DFT results

* rhombohedral BaTiF₆ (011̄2) on monoclinic MgWO₄ (110): r2SCAN+rVV10 with HSE06 band edges ΔEv (BaTiF₆ relative to MgWO₄) -2.08 eV, ΔEc (BaTiF₆ relative to MgWO₄) -0.251 eV